DFT results

FeCoPtNi in Pmmm, orthorhombic
functional: PET-OMat-S (machine-learned potential)
incompressibility: 178 GPa